Calculations on the reaction N-H* + Hf(MeCp)2Me(OMe) → N-Hf(MeCp)2(OMe)* + CH4 (Hf(MeCp)2Me(OMe) = methoxo(methyl)bis(methylcyclopentadienyl)hafnium) on NH<sub>2</sub>/NH-terminated amorphous Si<sub>3</sub>N<sub>4</sub> (4.3 NH<sub>2</sub>/nm², 4.3 NH/nm²) (cell footprint 1.16 nm², gas pressure set to 10 Pa) with transition-state theory on optB88-vdW//r2SCAN+rVV10 (remark: r2SCAN+rVV10 missed its lab check on sticking probabilities; its edge-sharing tetrahedra may be unusually reactive; one patch of a glass that a learned potential made; the slab has a lower form; with estimated vibrations) yield a log10 of the net rate per site in s⁻¹, ignoring competing reactions (150 °C) of -2.8, a log10 of the net rate per site in s⁻¹, ignoring competing reactions (250 °C) of -3.2, a log10 of the net rate per site in s⁻¹, ignoring competing reactions (350 °C) of -3.4 and a log10 of the net rate per site in s⁻¹, ignoring competing reactions (450 °C) of -3.6. With DFT-LDA, we obtain for tetragonal (P42/nmc) Hf0.5Zr0.5O2 with Gd on 6.25% of the cation sites and compensating vacancies on 1.56% of the O sites (clamped to the polar phase's (111) plane at -3% biaxial strain, in its own lowest orientation, one quasi-random Hf15Zr15Gd2O63 cell) (remark: not checked against measurements; the tetragonal cell is distorted, and is tetragonal only on average) a mean optical permittivity of 5.27. Calculations on Ti in place of one Si atom in the top plane of the Si-terminated tetragonal MoSi2(112) surface with rev-vdW-DF2 (remark: this method missed its lab check on pure metals) yield a substitution energy (Ti taken from solid Ti, Si returned to solid Si) of -0.03 eV and a segregation energy (from the like site 4.4 Å deep, negative if this site is favored) of -0.60 eV. With RPBE on r2SCAN+rVV10 geometries, we obtain for one Zr atom on free-standing graphene with a four-atom hole (one C and its three neighbours) (remark: the same calculation in r2SCAN+rVV10 missed its lab check) a binding energy (at its deepest site, against the free atom, positive if bound) of 5.74 eV, an energy relative to the free atom (at the transition state for passing through) of -5.42 eV, an energy relative to an adatom on the pristine sheet (at its deepest site) of -4.35 eV and an energy relative to an adatom on the pristine sheet (at the transition state for passing through) of -4.03 eV. With RPBE, we obtain for NbAl<sub>3</sub> [I4/mmm] (D022 structure, in tension along [110], other stresses relaxed) a true tensile stress (at 15% tensile strain) of 22.1 GPa, a true tensile stress (at 17.5% tensile strain) of 23.0 GPa, a true tensile stress (at 20% tensile strain) of 23.2 GPa and a true tensile stress (at 22.5% tensile strain) of 22.5 GPa. With scalar-relativistic r2SCAN, we obtain for the Sb + Tl system (two neutral atoms in free space) (lowest-energy state found, μ > 0 for Tl(δ+) polarity) a dipole moment (2.6 Å apart) of 2.19 D. Calculations on a surface Mo atom (bonded to O and 10 Mo, and to Cl of the adsorbate; 1.1 Å below the adsorbate-free surface's top heavy atom; one of 5 alike) beside reacted MoCl5 (split into Cl4Mo (on Mo and O) and Cl (on Mo)) on Mo(110), with half a layer of O in threefold hollows (2×1) (coverage 0.89 per nm²) with RPBE ΔSCF on r2SCAN+rVV10 geometries (remark: its lab check passed, but had no case like this; other products may be lower) yield a core-level Mo 3d5/2 binding energy (from the Fermi level, calibrated to one measured line) of 228.07 eV and a core-level Mo 3d5/2 binding-energy shift (relative to the substrate's own line) of 0.17 eV. Calculations on an O atom (bonded to 1 In and 2 Ga; 2.80 Å from the defect) at an O vacancy holding two H (charge +2; as one H on metal and a hydroxyl; the missing O was bonded to 2 In, 1 Ga and 1 Zn; nearest metals Ga at 1.8 Å, In at 2.2 Å, Zn at 2.5 Å, In at 2.5 Å and In at 3.6 Å) in amorphous In-Ga-Zn oxide (In:Ga:Zn = 2:3:1) with r²SCAN (remark: such values missed their lab check; a learned potential made the glass) yield a quadrupole coupling C_Q of ¹⁷O of 4.91 MHz and a field-gradient asymmetry η of 0.40. Calculations on water-induced Ge–H bond rupture in GeH(SiH<sub>3</sub>)<sub>2</sub>–H, a cluster model for SiGe, in aqueous solution (extra explicit H2O: 3, medium: pure water, mechanism: direct with no adduct) with B3LYP-D4/C-PCM (remark: this method missed its lab check; ωB97M-V's barriers for Ge and SiGe are far above those from measured etch rates) yield a Gibbs energy rise at 25 °C (between the two points that set ωB97M-V's barrier) of 190.1 kJ/mol. Calculations on tetragonal (P42/nmc) ZrO2 with Gd on 6.25% of the cation sites, Ge on 3.12% of the cation sites and compensating vacancies on 1.56% of the O sites (stress-free, one quasi-random Zr29Gd2GeO63 cell) with r2SCAN+rVV10 (remark: this method missed its lab check) yield a mean static permittivity (at fixed strain) of 34.6, a lowest principal static permittivity (at fixed strain) of 21.7, a middle principal static permittivity (at fixed strain) of 38.9 and a highest principal static permittivity (at fixed strain) of 43.1. With DD-r2SCAN, we obtain for interstitial Zn in diamond cubic Si [Fd-3m] (in its lowest form at each charge) an isotropic principal value of the elastic dipole (positive if it expands the crystal) (charge 0) of 5.9 eV. Calculations on Si–Ge bond cleavage in SiH(SiH<sub>3</sub>)<sub>2</sub>-GeH<sub>3</sub> (a cluster model of SiGe) by OH⁻ in aqueous solution (explicit solvation by 3 further H2O, 1 mol dm⁻³ etchant, by an associative mechanism) with r2SCAN-D4/SMD//B3LYP-D4 (remark: this method missed its lab check) yield a Gibbs energy of the reactant complex relative to the separated reactants (25 °C) of 31.6 kJ/mol, a Gibbs energy of the first transition state relative to the separated reactants (Si-O forms, 25 °C) of 52.6 kJ/mol, a Gibbs energy of the first intermediate relative to the separated reactants (adduct, 25 °C) of 28.5 kJ/mol, a Gibbs energy of the second transition state relative to the separated reactants (Si-Ge breaks, 25 °C) of 59.2 kJ/mol, a Gibbs energy of the second intermediate relative to the separated reactants (with the bond broken and a new group on the center, 25 °C) of 22.0 kJ/mol and a Gibbs energy of the third transition state relative to the separated reactants (H transfer, 25 °C) of 26.7 kJ/mol. Calculations on C substituting for O paired with F substituting for O (CO–FO) in monoclinic Ga<sub>2</sub>O<sub>3</sub> (net charge +1, at the O lattice position having 3 Ga atoms 1.84 to 1.94 Å away) with r²SCAN yield a Bader charge of Ga (one atom 2.8 Å from the defect's centre) of 1.94 e, a Bader charge of O (one atom 2.9 Å from the defect's centre) of -1.15 e, a Bader charge of O (one atom 3.0 Å from the defect's centre) of -1.30 e, a Bader charge of Ga (one atom 3.1 Å from the defect's centre) of 1.71 e, a Bader charge of O (one atom 3.2 Å from the defect's centre) of -1.31 e and a Bader charge of Ga (one atom 3.3 Å from the defect's centre) of 1.89 e. With r2SCAN-D4/SMD//B3LYP-D4, we obtain for Si-Si cleavage by aqueous HF/HCl in silicon modeled as the Si(SiH<sub>3</sub>)F<sub>2</sub>-SiH<sub>3</sub> cluster (1 M pre-complexed etchant, +3 explicit H2O, associative route) (remark: this method missed its lab check; the change with temperature is unreliable) a log10 of the Eyring rate per bond in s⁻¹ (80 °C, 1 mol/L of preassociated etchant) of -4.0. With RPBE, we obtain for the coincidence interface of Ru(0001) with N-terminated wurtzite AlN(000-1) (4:3 lattice match, 30° rotation, strains of 0.5% and 0.5% in AlN) (remark: not checked against measurements; an idealized interface; its electronic or magnetic state is unsure) a work of cleaving inside the Ru, leaving its interfacial layer attached of 4.60 J/m². With r2SCAN+rVV10, we obtain for the etch step (*Ge)GeCl3 + H(g) → *Ge• + GeHCl3(g) (H• breaking the last Ge-Ge back bond; once the site has reacted with 2 Cl2) on Ge(100)(2×1)-Cl, one Cl atop each dimer atom (surface area of 1.28 nm² per cell) (remark: not checked against measurements; includes the strain of a crowded layer) an adsorption energy before reaction (negative if bound) of -0.06 eV, a reaction energy (from the separated reactants to the separated products) of -2.79 eV, a reaction energy (from the separated reactants to the adsorbed products, before desorption) of -3.11 eV and a desorption energy of the gaseous product of 0.32 eV.